Computed values

[RPBE + defect scattering theory] orthorhombic ZrSi (space group Cmcm), off-center N on the Si site (remark: not checked against measurements): direction-averaged residual resistivity per atomic percent in the dilute limit = 28.8 μΩ cm per at.%
[LAK on r2SCAN geometries] In-Ga-Zn oxide (amorphous, 4:2:3 metal atomic ratio), O atom (bonded to 3 In and 1 Ga; 3.74 Å from the defect) at an O vacancy holding one H (charge -1; as H on metal; the missing O was bonded to 2 In and 2 Zn; nearest metals Zn at 1.8 Å, Zn at 1.9 Å, In at 2.1 Å, In at 2.5 Å and Zn at 3.6 Å) (remark: such values missed their lab check; a learned potential made the glass; it may ionize in a larger cell; metals trap two of the electrons, and in HSE06 such forms are almost never as stable as charge +1): ¹⁷O C_Q = 1.73 MHz
[scalar-relativistic r2SCAN] an isolated pair of neutral C and Te atoms, lowest electronic state found, positive if the Te end is positive: permanent dipole moment (PDM) at R = 1 Å = -0.21 D, permanent dipole moment (PDM) at R = 1.1 Å = 2.54 D, permanent dipole moment (PDM) at R = 1.2 Å = 3.26 D, permanent dipole moment (PDM) at R = 1.3 Å = 3.58 D, permanent dipole moment (PDM) at R = 1.4 Å = 3.65 D, permanent dipole moment (PDM) at R = 1.5 Å = 3.57 D
[PBE0-D3(BJ)//ωB97X-D3(BJ)] gas-phase dissociative electron attachment e⁻ + SbH2(OiPr) → SbH2⁻ + OiPr (remark: not checked against measurements): thermochemical threshold at 0 K = 1.31 eV
[r2SCAN ΔSCF on r2SCAN+rVV10 geometries] OH/H-terminated Si(100)-(2×1) (one of each per dimer, all OH on the same side of the dimer row), C atom (in CH2O2; bonded to H and 2 O, and to Si of the surface) of reacted HCOOH (inserted into a surface Si-Si bond), coverage 0.85 per nm² (remark: other products may be lower): BE(C 1s) relative to E_vac of the surface prior to adsorption (single-line experimental calibration) = 291.62 eV
[DFT (LDA)] polar orthorhombic (Pca21) HfO2 with Ti on 9.38% of the cation sites, stress-free, one quasi-random Hf29Ti3O64 cell, uniform polarization reversal with oxygen crossing the cation planes, through Pbcm (remark: not checked against measurements): transition-state energy for polarization switching, relative to the initial polar state = 142.8 meV per formula unit, E_reversed − E_initial (dopants fixed in place) = 0.2 meV per formula unit, ferroelectric polarization P_s along c, half of the total reversal 2P_s = 68.1 μC cm⁻²
[RPBE//r2SCAN+rVV10] YF3(010), reaction YCl2* + F* + SiCl4(g) → YCl3* + SiFCl3(g) at a top Y atom (originally bonded to 8 F), 1.66 nm² cell (remark: not checked against measurements): reaction energy of the ligand's uptake = -0.09 eV
[rev-vdW-DF2] Si in place of one Ru atom 1.3 Å below the Al-terminated RuAl(100) surface: signed vertical distance of Si above the clean slab's top atoms = -1.64 Å, off-center displacement of Si = 0.39 Å, shortest Si–Ru distance = 2.49 Å, shortest Si–Al distance = 2.59 Å, q_Bader(Si) = -0.80 e, largest host-lattice atomic displacement u_max = 0.17 Å
[r2SCAN-D4/SMD//B3LYP-D4 with 12 explicit outer waters] aqueous complexation reaction [Cr(H2O)6]³⁺ + C3H3N2⁻ = [Cr(C3H4N2)(OH)(H2O)4]²⁺ + H2O, ligand, in any protonation state: pyrazole (remark: the same calculation in ωB97M-V/SMD missed its lab check; the method's mean absolute error on like measurements is 1.9 log units): log stability constant (log₁₀ K) at 25 °C = 14.4
[r2SCAN+rVV10] polar Pca2₁ phase of Hf0.75Zr0.25O2 with 3.12 cat.% Sr and compensating vacancies on 1.56% of O sites, stress-free, one quasi-random Hf23Zr8SrO63 cell: volumetric mass density = 9.170 g/cc, effective polar phonon frequency = 305 cm^-1
[rev-vdW-DF2] reaction Rh(EtCp)(chd)(g) + 13 (CH3)2NNH2(g) → Rh(s) + 13 CH3NCH2(g) + 13 HCN(g) + 43/2 H2(g), chd: 1,3-cyclohexadiene (remark: this method missed its lab check, putting depositions too far uphill): ZPE-uncorrected reaction energy (electronic energies only) = 24.32 eV, ΔG at 200 °C with each gas at 1 bar = -5.38 eV, ΔG at 300 °C with each gas at 1 bar = -10.26 eV, ΔG at 400 °C with each gas at 1 bar = -15.21 eV
[r2SCAN+rVV10//PBE0-D3(BJ)] gas-phase reaction SiI4 → SiI3 + I: ΔH_298K of reaction = 254.7 kJ/mol
[r2SCAN+rVV10] CF3 adsorbed on bare anatase TiO2(101), coverage 0.86 per nm², intact (remark: a self-trapped state could be lower; the gap nearly closes, so it's sensitive to the cell and method): change in nonlocal dispersion energy on adsorption = -0.20 eV, ΔZPVE upon adsorption = 0.08 eV, largest harmonic wavenumber of the adsorbed species = 1249 cm^-1
[hybrid DFT (HSE06)] diamond (C), (Al_C–B_C) defect complex, in its lowest form at each charge: P_min (q = 0), lowest principal value of the elastic dipole tensor P_ij (P > 0 for expansion) = 18.6 eV, middle principal value of the elastic dipole tensor P_ij at q = 0 (positive = expands the crystal) = 37.5 eV, largest principal value of the elastic dipole tensor in charge state 0 (positive for lattice expansion) = 37.5 eV
[LAK on r2SCAN geometries] In-Ga-Zn oxide (amorphous, 5:1:6 metal atomic ratio), H atom (neighbours Zn at 1.69 Å (which has 3 O), In at 2.08 Å (4 O), In at 2.15 Å (4 O); nearest O at 2.64 and 2.70 Å) at an O vacancy holding one H (charge +1; as H on metal; the missing O was bonded to 2 In and 2 Zn; nearest metals Zn at 1.9 Å, In at 2.0 Å, In at 2.2 Å, Zn at 2.4 Å and Zn at 3.0 Å) (remark: such values missed their lab check, which had only other elements; a learned potential made the glass): nuclear quadrupole coupling constant C_Q of ²H = 0.043 MHz, asymmetry parameter η of the electric field gradient tensor = 0.45
[hybrid DFT (HSE06)] low quartz (SiO2), Ir_i, charge +1, spin 1, about C2 symmetry: sum of Ir atomic spin populations = 1.69 electrons, sum of O atomic spin populations = 0.30 electrons, sum of Si atomic spin populations = 0.00 electrons
[DFT-PBEsol] Ni3Sn2 (space group Pnma), r2SCAN structure, axes b < a < c: Sharvin conductance per unit area through the (001) plane = 0.426 ×10¹⁵ S/m², Sharvin conductance per unit area through the (100) plane = 0.660 ×10¹⁵ S/m², Sharvin conductance per unit area through the (010) plane = 0.485 ×10¹⁵ S/m², Sharvin conductance per unit area through the (110) plane = 0.529 ×10¹⁵ S/m², Sharvin conductance per unit area through the (101) plane = 0.576 ×10¹⁵ S/m², Sharvin conductance per unit area through the (011) plane = 0.465 ×10¹⁵ S/m²
[scalar-relativistic LDA] pair of neutral H and Na atoms in vacuum, lowest electronic state found, classical scattering by the repulsive part of the potential, by centre-of-mass energy (remark: not checked against measurements): MTCS at 100 eV = 0.462 Å², MTCS at 300 eV = 0.184 Å², MTCS at 1000 eV = 0.0525 Å²
[transition-state theory on RPBE//r2SCAN+rVV10] clean Si(001)-2×1, reaction PH3(g) → PH2* + H* (dissociative adsorption; PH2 goes to the Si atom and H to the As atom) at the two atoms of one dimer (bare Si and bare As), 2.36 nm² cell (remark: r2SCAN+rVV10 missed its lab check on barriers; a higher saddle may lie on the way; the adsorbed state is at another site): log10 of the surface reaction rate constant in s⁻¹, starting from the adsorbed state, at 400 °C = 4.1, log10 of the surface reaction rate constant in s⁻¹, starting from the adsorbed state, at 600 °C = 6.0, log10 of the surface reaction rate constant in s⁻¹, starting from the adsorbed state, at 800 °C = 7.3, log10 of the surface reaction rate constant in s⁻¹, starting from the adsorbed state, at 1000 °C = 8.1
[DFT (r2SCAN)] interstitial F in amorphous InGaZnO4, at a site where it rests at charge -1 as a fluoride ion, with F bonded to In at 2.12 Å, Zn at 2.23 Å, In at 2.28 Å, Fermi level at the conduction band minimum, against ½F2 (remark: a learned potential made the glass; not checked against measurements; one site in one model; includes a lasting rearrangement of the glass): ΔE_f (charge -1) = -3.27 eV
[rev-vdW-DF2 on r2SCAN+rVV10 geometries] single Pb atom on freestanding graphene with a double vacancy (remark: the same calculation in r2SCAN+rVV10 missed its lab check): binding energy at the global-minimum site with respect to the free atom, positive if bound = 2.72 eV, relative energy of the deepest site (zero: adatom on pristine sheet) = -2.25 eV
[HSE06 on r2SCAN+rVV10 geometries] stack of α-In2Se3-type In2S3 (fourfold side up), α-In2Se3-type In2S3 (fourfold side up) and α-In2Se3-type In2S3 (fourfold side down) (bottom to top) in AcBbA BaCcB CaAbC stacking, sites lettered from the bottom, anions in capitals (remark: not checked against measurements; rough, as the gap is nearly or fully closed): theoretical band gap = 0.1 eV
[r2SCAN-D4/SMD//B3LYP-D4] aqueous cleavage of the Si-O bond of Si(OH)2-O in the ring Si(OH)2O(Si(OH)2O)2 (a cluster model of strained SiO2) by water, 3 further explicit waters, in pure water, associative path (remark: this method missed its lab check): ΔG‡ at 25 °C (maximum rise in G from the reactants or any prior minimum) = 78.7 kJ/mol, log10(k_Eyring/s⁻¹) per bond at 25 °C in pure water = -1.0
[r2SCAN ΔSCF on r2SCAN+rVV10 geometries] hydroxylated monoclinic ZrO2(-111), with 4.5 bridging OH per nm², N atom (bonded to 2 C, and to Zr of the surface) of intact adsorbed pyridine, coverage 0.75 per nm² (remark: not checked against measurements): core-level N 1s binding-energy shift (relative to N bonded to 2 C in gaseous pyridine) = -0.08 eV, initial-state part of the N 1s shift (relative to N bonded to 2 C in gaseous pyridine) = 1.32 eV, final-state (screening) part of the N 1s shift (relative to N bonded to 2 C in gaseous pyridine) = -1.40 eV
[DFT (r2SCAN)] GaAs (space group F-43m), ordered alloy with Mg on 1 of 8 Ga sites, neutral Ga7MgAs8 cell of symmetry F-43m, in tension along [111], other stresses relaxed (remark: not checked against measurements; earlier instabilities weren't tested): ideal tensile strength (ITS, first local maximum in true stress) = 11.3 GPa, engineering tensile strain at peak stress = 14.4 %, solute-induced relative change in the host's ideal strength in tension = -14.1 %
[rev-vdW-DF2//r2SCAN+rVV10] Ru(0001) (clean surface), reaction Ru(EtCp)2 → C14H17Ru* + H* (by C-H scission; Ru(EtCp)2 = bis(ethylcyclopentadienyl)ruthenium) at a full inhibitor layer of CF3COOH (bound by CF3COOH → C2O2F3* + ½ H2; 6.3 per nm²), less one molecule per cell,, 1.57 nm² cell (remark: not checked against measurements; the inhibitors move aside, over an unknown barrier): transition-state energy referenced to the reactants at infinite separation = 1.47 eV, reaction barrier from the adsorbed state = 2.32 eV, inhibitor-induced shift in transition-state energy (inhibited minus uninhibited surface, each at its best site) = 3.31 eV, ΔE_rxn (separated reactants → adsorbed products) = 0.79 eV
[PBEsol on HSE06 geometries] theta-Al2O3, N_O, charge +2, spin 1/2, on the O site with 3 Al at a mean 1.83 Å, about C1 symmetry, nucleus: O with 3 Al at 1.76 to 1.87 Å, 2.56 Å from the atom with the most spin: ¹⁷O Fermi contact term = -5.75 MHz, uniaxial hyperfine constant b of the oxygen-17 nucleus (A∥ = a + 2b) = -5.44 MHz, ¹⁷O NQCC = 2.76 MHz, integrated spin magnetization in the atom's Voronoi volume = 0.032 electrons
[r2SCAN+rVV10] (110) MgF2, reaction Mg* + TMEDA(g) → Mg(TMEDA)* (TMEDA = tetramethylethylenediamine) at a top Mg atom (originally bonded to 5 F), 1.58 nm² cell (remark: not checked against measurements): reaction energy of the ligand's uptake = -2.24 eV
[HSE06-D3(BJ)//r2SCAN+rVV10] HfF4 in amorphous form, reaction HfBr3* + F* + HBr(g) → HfBr4* + HF(g) at a top Hf atom (originally bonded to 6 F), 1.39 nm² cell (remark: not checked against measurements; a state may be metastable; one site of one small amorphous model): reaction energy of the ligand's uptake = 0.72 eV
[DFT (r2SCAN)] tetragonal LaSi2 (space group I4_1/amd), Si_i, in an open site, not as a dumbbell, lowest such form found: Ω_rel (supercell size: 96 sites) = 23.9 Å^3, QTAIM charge of the Si interstitial atom = -0.61 e
[r2SCAN + T-matrix and Boltzmann transport] c-In2O3, F_i, charge -1, no free-carrier scattering, 1e20 defects/cm³ (remark: this method missed its lab check on dopants that give free carriers; the defect's scattering is probably a little low): LTC at 300 K with a 20 nm boundary MFP = 3.63 W/(m K), LTC at 300 K with a 100 nm boundary MFP = 6.02 W/(m K), LTC at 300 K with a 1000 nm boundary MFP = 10.1 W/(m K)
[optB88-vdW//rev-vdW-DF2] reaction Ni(dmap)2(g) + 2 SiH3Cl(g) → NiSi2(s) + 2 CH3N(CH3)CH2C(CH3)O(g) + 3 H2(g) + 2 HCl(g), dmap: 1-dimethylamino-2-propoxide (remark: this method missed its lab check, putting depositions too far uphill): ZPE-uncorrected reaction energy (electronic energies only) = 1.58 eV, ΔG at 200 °C with each gas at 1 bar = -1.72 eV, ΔG at 300 °C with each gas at 1 bar = -2.31 eV, ΔG at 400 °C with each gas at 1 bar = -2.92 eV